DFT results

HSE12 predicts that monoclinic Ga6SSeTe4 (Cm) has an average electron effective mass of 0.31 m_0.

hybrid DFT (HSE06) predicts that a (010) slab of monoclinic NbO5V (P21/m) (7.4-Å-thick slab) has a surface energy σ of 0.55 J/m2.

DFT-PBEsol predicts that rhombohedral GdNaSe2 (R-3m) has an a-axis lattice constant of 4.132 angstrom, a c lattice constant of 20.62 angstrom, a ρ_calc of 5.527 g cm⁻³, a mean nearest-neighbour (NN) spacing of 2.905 angstrom and a shortest interatomic distance of 2.869 angstrom. When it is measured, a = 4.166, c = 20.82 Å (NaFeO2 type).

DFT-PBEsol gives a (110) slab of tetragonal Cu2Hf (I4/mmm) (6.9-Å-thick slab) a theoretical band gap of 0.00 eV.

PBEsol+DMFT predicts that the (101) surface of PdS (P42/mmc) (6.0 Å film) has a max. long-lived d moment (PM state) of 0.042 Bohr magnetons, a highest instantaneous on-site magnetic moment of the d electrons of 0.881 Bohr magnetons and a QP mass enhancement of 1.064.

BLYP gives a (110) slab of monoclinic CClO2Pb (C2/m) (16.6-Å-thick slab) an ionization potential of 6.37 eV.

DFT (r2SCAN) gives a (11-20) slab of rhombohedral Na2O6TeZr (R-3) (11.1-Å-thick slab) a surface energy σ of 1.41 J/m2.

DFT-PBEsol gives a Fe dopant on a Cu site (FeCu) (next to 6 Ag and 6 Cu) in tetragonal Ag2Cu3 (P42/m) (substituted fraction x = 1/18) an a-axis lattice constant of 5.943 angstrom, a c lattice constant of 3.835 angstrom, an average bond length at the dopant site (12 nearest neighbors) of 2.675 angstrom and a volume change per atom of 0.158 %.

r²SCAN-L predicts that orthorhombic Cr2Pd3Pt3 (Fmmm) (remark: doubtful: it includes the strain energy of another functional's geometry) has a CrPt3–CrPd3 mixing energy (Pm-3m endmembers as reference) of -17.38 meV/atom.

hybrid DFT (HSE06) gives Si substituting for As (site 3 of 6) in GaAl3B2As6 (P3m1) (1 in 24) a theoretical largest energy gap near the Fermi level of 0.758 eV and a theoretical HOMO-LUMO gap of 0.000 eV.

DFT (r2SCAN) gives Zr substituting for W (site 2 of 2) in monoclinic WO3 (P21/c) (1 in 8) (remark: doubtful: the cells may differ in a second way, such as a distortion that only some of them made, so their differences needn't come from the stated change) a theoretical largest energy gap near the Fermi level of 1.841 eV. When undoped WO3 (monoclinic, P21/c) is measured, the band gap is 2.8 eV.

DFT-PBEsol predicts that MgRh4Ge6 (I-42m) has a heat of formation of -0.50 eV/atom.